DFT results

ordered Si0.5Ge0.5 [Amm2, no. 38]; PBE0; calculated band gap: 1.66 eV; vs experimental value: Si0.5Ge0.5 (alloy, amorphous): optical gap = 1.43 eV (film, hydrogenated a-Si,Ge:H, about 50 at.% Ge, magnetron sputtered, Tauc plot)
Ga3AsSb2 [Imm2, no. 44]; PET-MAD-S 1.6 (machine-learned potential); energy of formation: -0.29 eV/atom
CSi5 [P-6m2, no. 187], +1% biaxial strain in the (0001) plane; GFN1-xTB (tight binding); density of states within about 0.4 eV of the Fermi level: 0.128 states/eV per atom; energy relative to the unstrained cell: 2.131 meV/atom; mean in-plane stress, positive in tension: 1.856 GPa
ordered Ge0.75Si0.25 [P3m1, no. 156]; DFT (LDA); volume: 21.2 Å³/atom
MnCoNi2 [Pmmm], -2.4% biaxial strain in the (001) plane, other dimensions held; DFT-r2SCAN (remark: not the ground state); density of states within about 0.2 eV of the Fermi level: 0.503 states/eV per atom; mean Fermi velocity: 4.545 10⁵ m/s; spin polarisation near the Fermi level: -47.19 %; largest spin moment on one atom: 3.476 μB
ordered W0.5Mo0.5Se2 [Pmmn, no. 59], +1% biaxial strain in the (010) plane, other dimensions held; DFT-PBE; hole mass (harmonic mean over directions): 0.817 m_e
CuAu-ordered In0.5Ga0.5Sb; WC; bulk modulus: 46 GPa
ordered Cd0.5Zn0.5Se0.75Te0.25 [Pm, no. 6]; Stillinger-Weber (force field); bulk modulus: 60 GPa
ordered Al0.75Ga1.25O3 [P1, no. 1]; MACE-MPA-0 (machine-learned potential); volume: 9.2 Å³/atom
ordered Hf0.75Zr0.25S1.25Se0.75 [Cm, no. 8], -1% biaxial strain in the (100) plane; PET-OMat-S+D3(BJ) (machine-learned potential); volume: 22.4 Å³/atom
Hf5C2N3 [R-3m, no. 166]; DFT-PBE; volume: 12.0 Å³/atom
β-NaFeO2-type MgSiN2, -0.8% biaxial strain in the (001) plane; DFT-PBE; mean electron mass: 0.35 m_e